SevenNet-l3i5+D3(BJ) (machine-learned potential) predicts that K3RbBeSb2 (R3m) (remark: without LO-TO splitting) has a highest optical phonon frequency at Γ of 668 cm^-1.
PET-OMAD-S (machine-learned potential) gives LiZrRuSb (F-43m, No. 216) (remark: without LO-TO splitting) a highest optical phonon frequency at Γ of 372 cm^-1.
GFN1-xTB (tight binding) gives laitakarite (Bi$_4$Se$_2$S) (remark: without LO-TO splitting) a highest optical phonon frequency at Γ of 288 cm^-1.
r2SCAN gives ordered Fe$_3$Al$_{0.5}$Ga$_{0.5}$Si$_2$ (I4/mmm, No. 139) (-1.5% [001] uniaxial strain) (remark: without LO-TO splitting) a highest optical phonon frequency at Γ of 468 cm^-1.
PBEsol predicts that GaAl$_3$N$_3$As (P3m1, No. 156) ((0001) in-plane biaxial strain of -0.8%) (remark: without LO-TO splitting) has a highest optical phonon frequency at Γ of 704 cm^-1.
HSE06 predicts that ordered In$_{0.25}$Ga$_{0.75}$P$_{0.75}$As$_{0.25}$ (Amm2, No. 38) (uniaxial [001] strain of +1%, laterally clamped) (remark: without LO-TO splitting) has a highest optical phonon frequency at Γ of 361 cm^-1.
PBEsol predicts that TiTaGe (I4/mmm, No. 139) (remark: without LO-TO splitting) has a highest optical phonon frequency at Γ of 275 cm^-1.
PET-OMat-S (machine-learned potential) gives TaGa$_2$Al (I4/mmm, No. 139) (remark: without LO-TO splitting) a highest optical phonon frequency at Γ of 331 cm^-1.
r2SCAN gives PtPdSi4 (P4/mmm) (remark: without LO-TO splitting) a highest optical phonon frequency at Γ of 383 cm^-1.
SOGGA predicts that MnCo (Pmma) (remark: without LO-TO splitting) has a highest optical phonon frequency at Γ of 329 cm^-1.
MACE-MPA-0+D3(BJ) (machine-learned potential) predicts that BaIrAsO6 (P312) (remark: without LO-TO splitting) has a highest optical phonon frequency at Γ of 649 cm^-1.
r2SCAN predicts that In$_5$N$_2$PAs$_2$ (R3m, No. 160) (remark: without LO-TO splitting) has a highest optical phonon frequency at Γ of 527 cm^-1.